Simulation summary

Formula  Symmetry  Functional  Result
PdCu6Sn  P-6m2  DFT (r2SCAN)  avg. Bader vol. (Pd) 16.4 Å^3; avg. Bader vol. (Cu) 11.9 Å^3; avg. Bader vol. (Sn) 17.0 Å^3
Sc2PdSn  P2_1/m  DFT (r2SCAN)  avg. Bader vol. (Sc) 12.2 Å^3; avg. Bader vol. (Pd) 27.7 Å^3; avg. Bader vol. (Sn) 31.7 Å^3
delta-tungstia  -  DFT (r2SCAN)  avg. Bader vol. (W) 9.0 Å^3; avg. Bader vol. (O) 14.6 Å^3
Ba2IrPtN  P4/mmm  r2SCAN+rVV10  avg. Bader vol. (Ba) 24.5 Å^3; avg. Bader vol. (Ir) 25.3 Å^3; avg. Bader vol. (Pt) 34.1 Å^3; avg. Bader vol. (N) 11.8 Å^3
GdCl4  C2/m  r2SCAN+rVV10  avg. Bader vol. (Gd) 16.8 Å^3; avg. Bader vol. (Cl) 32.0 Å^3
WCo3Ni4  I4/mmm  DFT (r2SCAN)  avg. Bader vol. (W) 13.2 Å^3; avg. Bader vol. (Co) 10.8 Å^3; avg. Bader vol. (Ni) 11.0 Å^3
ZnN4H8Te  P21  r2SCAN+rVV10  avg. Bader vol. (Zn) 14.5 Å^3; avg. Bader vol. (N) 13.4 Å^3; avg. Bader vol. (H) 3.8 Å^3; avg. Bader vol. (Te) 46.3 Å^3
HfRhAu  I4mm  DFT (r2SCAN)  avg. Bader vol. (Hf) 12.5 Å^3; avg. Bader vol. (Rh) 18.6 Å^3; avg. Bader vol. (Au) 20.7 Å^3
RuIn3  P42/mnm  DFT (r2SCAN)  avg. Bader vol. (Ru) 20.5 Å^3; avg. Bader vol. (In) 23.2 Å^3
BiRhSe  P213  DFT (r2SCAN)  avg. Bader vol. (Bi) 23.4 Å^3; avg. Bader vol. (Rh) 18.1 Å^3; avg. Bader vol. (Se) 22.2 Å^3
Mn4Fe3Ga2  P-1  DFT (r2SCAN)  avg. Bader vol. (Mn) 12.5 Å^3; avg. Bader vol. (Fe) 13.2 Å^3; avg. Bader vol. (Ga) 15.2 Å^3
EuCd(OH)2Cl2  P3m1  DFT (r2SCAN)  avg. Bader vol. (Eu) 18.6 Å^3; avg. Bader vol. (Cd) 17.2 Å^3; avg. Bader vol. (O) 16.1 Å^3; avg. Bader vol. (H) 2.5 Å^3; avg. Bader vol. (Cl) 29.5 Å^3
PbBi2Te2Se2  R-3m  r2SCAN+rVV10  avg. Bader vol. (Pb) 25.6 Å^3; avg. Bader vol. (Bi) 26.1 Å^3; avg. Bader vol. (Te) 41.2 Å^3; avg. Bader vol. (Se) 31.4 Å^3
Au5Sn  Cmmm  DFT (r2SCAN)  avg. Bader vol. (Au) 18.8 Å^3; avg. Bader vol. (Sn) 16.9 Å^3
Ba5Sn2Sb  I4/mcm  DFT (r2SCAN)  avg. Bader vol. (Ba) 34.6 Å^3; avg. Bader vol. (Sn) 51.4 Å^3; avg. Bader vol. (Sb) 63.1 Å^3
HfZr8  I4/mmm  DFT (r2SCAN)  avg. Bader vol. (Hf) 27.0 Å^3; avg. Bader vol. (Zr) 22.8 Å^3